[PET-MAD-S 1.6 (machine-learned potential)] Ga7AsSb6 (R3m): stiffness matrix element C44 = 27.58 GPa, isotropic Poisson ratio (VRH) = 0.249, H_V (empirical estimate) = 4.652 GPa, polycrystalline longitudinal sound velocity = 4.105 km s⁻¹, polycrystalline shear wave velocity = 2.372 km s⁻¹, θ_D from elastic constants = 258.1 K
[SevenNet-0 (machine-learned potential)] MoTiC (R-3m) (remark: doubtful: the cell is unstable against strain in DFT): stiffness matrix element C44 = 52.24 GPa, isotropic Poisson ratio (VRH) = 0.294, polycrystalline longitudinal sound velocity = 5.760 km s⁻¹, polycrystalline shear wave velocity = 3.110 km s⁻¹, θ_D from elastic constants = 442.2 K
[PET-OMAD-S (machine-learned potential)] Ta2Ti3VC3 (P3m1): stiffness matrix element C44 = 48.01 GPa, isotropic Poisson ratio (VRH) = 0.300, polycrystalline longitudinal sound velocity = 5.694 km s⁻¹, polycrystalline shear wave velocity = 3.045 km s⁻¹, θ_D from elastic constants = 433.4 K
[SevenNet-l3i5 (machine-learned potential)] Nb2Ta4C3 (P31m): stiffness matrix element C44 = 81.94 GPa, isotropic Poisson ratio (VRH) = 0.333, polycrystalline longitudinal sound velocity = 5.477 km s⁻¹, polycrystalline shear wave velocity = 2.741 km s⁻¹, θ_D from elastic constants = 378.6 K
[MACE-MPA-0 (machine-learned potential)] V3HfC2N2 (P3m1): stiffness matrix element C44 = 23.84 GPa, isotropic Poisson ratio (VRH) = 0.388, polycrystalline longitudinal sound velocity = 6.646 km s⁻¹, polycrystalline shear wave velocity = 2.839 km s⁻¹, θ_D from elastic constants = 443.0 K
[PET-OMAD-S (machine-learned potential)] In2CdSiP4 (I-42m): stiffness matrix element C44 = 45.64 GPa, frequency of the highest optical mode at Γ in the computed cell = 451.3 cm^-1, isotropic Poisson ratio (VRH) = 0.295, polycrystalline longitudinal sound velocity = 5.166 km s⁻¹, polycrystalline shear wave velocity = 2.786 km s⁻¹, θ_D from elastic constants = 325.0 K
[MACE-MPA-0 (machine-learned potential)] Cu3WMg2 (P4/mmm): stiffness matrix element C44 = 77.53 GPa, isotropic Poisson ratio (VRH) = 0.323, polycrystalline longitudinal sound velocity = 4.665 km s⁻¹, polycrystalline shear wave velocity = 2.385 km s⁻¹, θ_D from elastic constants = 325.3 K
[SevenNet-0 (machine-learned potential)] AlAuNiZr (P-6m2): stiffness matrix element C44 = 32.22 GPa, isotropic Poisson ratio (VRH) = 0.399, polycrystalline longitudinal sound velocity = 4.523 km s⁻¹, polycrystalline shear wave velocity = 1.854 km s⁻¹, θ_D from elastic constants = 243.5 K